Simulation summary

When P-4m2 InGaSb2(100) [zincblende (110)] on P21/c ZnAs2(010) is calculated with r2SCAN+rVV10, the work of separation is 0.543 J/m², the shortest distance across is 2.59 Å and the interface dipole is -0.462 eV. When I-42d CuAlSe2(110) on I-42d CuAlS2(101) is calculated with r2SCAN+rVV10, the work of separation is 0.379 J/m², the shortest distance across is 2.27 Å and the interface dipole is -0.549 eV. When TiAl(101) on Ti2N(111) (anti-rutile structure) is calculated with r2SCAN+rVV10, the work of separation is 3.14 J/m², the work of adhesion (at most twice the metal's surface energy) is 3.14 J/m², the contact angle is 57.8 degrees and the spacing is 2.25 Å. When orthorhombic CaAg(111) covered by hexagonal Zr3Al3C5(0001) is calculated with r2SCAN+rVV10, the work of separation is 1.90 J/m², the shortest distance across is 2.29 Å and the contact potential is 1.55 eV. When emplectite BiCuS2(001) covered by hexagonal C(0001) is calculated with r2SCAN+rVV10 (remark: this method failed a lab check: work of separation), the work of separation is 0.302 J/m². We ran r2SCAN+rVV10 on P21/c Ba3As14(010) on Cmc21 BaMgF4(010), fit 2 and found that its work of separation is 0.239 J/m², its shortest distance across is 2.80 Å and its interface dipole is 1.20 eV. We ran r2SCAN+rVV10 on hexagonal Ru(10-10) covered by orthorhombic PdGe(101) and found that its work of separation is 3.81 J/m², its shortest distance across is 2.38 Å and its contact potential is 0.00844 eV. When hexagonal ZrNi3(0001) covered by cubic ScSe(100) is calculated with r2SCAN+rVV10, the work of separation is 1.91 J/m², the shortest distance across is 2.43 Å and the contact potential is -1.57 eV. When fluorite-type HgF2(100) covered by tetragonal ZnGa2Se4(100) is calculated with r2SCAN+rVV10, the work of separation is 1.67 J/m², the shortest distance across is 1.84 Å and the interface dipole is -0.541 eV. When Fm-3m HfB12(110) on R-3c TeO3(01-12) is calculated with r2SCAN+rVV10 (remark: this method failed a lab check: work of separation), the work of separation is 6.18 J/m². We ran r2SCAN+rVV10 on hexagonal WS2(0001) covered by hcp Tl(0001) (remark: this method failed a lab check: work of separation) and found that its work of separation is 0.463 J/m². When tetragonal SnO2(101) covered by rhombohedral Ba3W2O9(11-20) is calculated with r2SCAN+rVV10, the work of separation is 0.953 J/m², the shortest distance across is 2.16 Å and the interface dipole is -2.86 eV.